{"formula": "Ca4Au4BiSb3", "sg": "P-43m", "case": "on the lattice of Sr4Au4BiSb3", "xc": "r2SCAN+SOC", "density of states N(E) averaged over approximately EF ± 0.4 eV [states/eV per atom]": 0.110}
{"formula": "anti-K2NiF4-type Ca4As2O", "xc": "mBJ", "computed bandgap [eV]": 1.82}
{"formula": "HfNbMn2", "sg": "P4/mmm", "xc": "r2SCAN+SOC", "density of states N(E) averaged over approximately EF ± 0.2 eV [states/eV per atom]": 0.609, "maximum local spin moment [μB]": 0.591, "largest absolute orbital contribution to an atom's magnetic moment [μB]": 0.018}
{"formula": "AlIn3S6", "sg": "Cm", "xc": "DFT-PBEsol", "bulk modulus B [GPa]": 21}